RbAgHgS2 [Cmme] by r²SCAN+rVV10 => volume 26 Å³ per atom